Sr$_{3}$SnS$_{4}$ (No. 65)
functional: AFQMC on cohesion (with the RPA's size correction)
cohesive energy by AFQMC: 4.53 eV per atom
share of the cohesive energy that comes from correlation: 34 %